crystal  space group  method  calculated direct band gap [eV]
BaSrScSbO6  R3  HSE06  5.598